Within r2SCAN meta-GGA, a suspended (111)-oriented film, 1.24 nm in thickness, of nickel disilicide (NiSi2) (Fm-3m) (12-atomic-layer slab, both surfaces Si-terminated, unrelaxed spacing of 0.78 Å to the subsurface Ni layer, ordered O adlayer (8 atoms/nm²) on the top surface, T = 300 K, transport along [10-1]) (remark: not checked against measurements) is found to have a G_ball/W (ΔEF = -0.2 eV) of 4.43 G₀/nm, a G_ball/W (ΔEF = -0.1 eV) of 5.35 G₀/nm, a G_ball/W (ΔEF = +0.1 eV) of 7.00 G₀/nm and a G_ball/W (ΔEF = +0.2 eV) of 6.84 G₀/nm.